Computed values

YInN2 (R-3m, no. 166) / GGA-PBEsol / average electron effective mass: 0.18 mₑ
SnSiO4 (Cmmm, no. 65), -2% biaxial strain in the (001) plane / GGA-PBEsol / average electron effective mass: 0.28 mₑ
LiCoOSe (R3m, no. 160), at 4.5 GPa / PBE+U / average electron effective mass: 2.24 mₑ
Cs2VPbCl6 (Fm-3m, no. 225) / revPBE / average electron effective mass: 0.69 mₑ
cubic strontium titanate, -1.5% uniaxial strain along [111] / GGA-PBEsol / average electron effective mass: 0.54 mₑ; vs lab value: SrTiO3 (Pm-3m): electron mass = 1.3 m_e (density-of-states, degenerate n-type, Schottky barrier tunnelling)
GeZrO4 (Pban), on the lattice of HfZrO4 / GGA-PBE / average electron effective mass: 0.50 mₑ
chalcopyrite copper aluminum disulfide, +4.5% uniaxial strain along [100] / PW91 / average electron effective mass: 0.20 mₑ; vs lab value: unstrained CuAlS2 (I-42d): electron mass = 0.12 m_e (single crystal, exciton reflectivity analysis)
YInGa2N4 (I-4, no. 82) / GGA-PBEsol / average electron effective mass: 0.20 mₑ
Pb2Zn2Se2TeS (P3m1, no. 156) / optB88-vdW / average electron effective mass: 0.39 mₑ
Ga2Al2GeO8 (C2/m, no. 12) / GGA-PBE / average electron effective mass: 0.34 mₑ
HfSnS2Se2 (P3m1), -3% biaxial strain in the (0001) plane / GLLB-SC / average electron effective mass: 0.46 mₑ
KO3Br (R3m, no. 160), -2% biaxial strain in the (0001) plane / GGA-PBE / average electron effective mass: 0.92 mₑ
Sb2Se2Te, nanosheet, +1.6% biaxial strain in its plane / GLLB-SC / average electron effective mass: 0.13 mₑ
Ba4P2FCl (C2/m, no. 12) / GGA-PBEsol (remark: doubtful) / average electron effective mass: 0.45 mₑ
GeSi2N4 (Pm, no. 6), +2.4% biaxial strain in the (001) plane / GFN1-xTB (tight binding) / average electron effective mass: 0.81 mₑ
GeSi5N8 (Pm, no. 6) / rev-vdW-DF2 / average electron effective mass: 0.51 mₑ